Computed values

## Sr4MnO6 (R-3c)
PBEsol results
net magnetic moment μ: 0.0 μB/atom

## orthorhombic Rb2S4SeThZn2 (Cmcm), selenium-site vacancy
r2SCAN, against HSE06's band edges results
position of the defect's donor level below E_CBM: 1.62 eV
depth ΔE of the deepest defect level from the closer of Ec and Ev: 0.44 eV

## orthorhombic MoO6RbSb (Ima2)
r2SCAN results
net magnetic moment μ: 0.0 μB/atom

## monoclinic GeSi3Ti2 (C2), (10-1) slab
r2SCAN results
surface formation energy: 1.8 J/m²

## tetragonal La2Sb (I4/mmm)
r2SCAN+rVV10 results
net magnetic moment μ: 0.0 μB/atom

## monoclinic BCo32Si15 (Cm)
r2SCAN results
net magnetic moment μ: 0.5 μB/atom

## tetragonal InLa5Se4 (I4/m), (001) slab
r2SCAN+rVV10 results
surface formation energy: 0.7 J/m²

## Ag15ZnTiP15N32 (I-4)
r2SCANh results
calculated energy band gap: 3.2 eV

## monoclinic Ti3W (P21/m)
r2SCAN results
formation energy: 0.0 eV atom⁻¹

## K2BeS2 (Ibam)
HSE06 results
calculated lowest direct bandgap: 4.52 eV

## CoNiAlSi (F-43m)
r2SCAN results
modulus of rigidity (G): 93 GPa
elastic modulus (E): 241 GPa

## AlTiO2(AsO4) (C2), interstitial F
the study of a defect (r2SCAN, against HSE06's band edges) results
ΔHf of the defect at EF = E_VBM + Eg/2 in its most favorable growth limit: 1.78 eV
formation energy of interstitial F at mid-gap, referenced to elemental F: -1.08 eV